VAlO3 (P21/m), (001) surface, 14.0 Å film
functional: HSE
remark: not the ground state
E_vac − E_VBM: 7.2 eV

double perovskite strontium aluminum tantalate, Nb(Ta), 1/4 substitution
functional: HSE
calculated widest gap in the density of states around E_F: 4.933 eV
calculated electronic gap between occupied and empty levels: 4.933 eV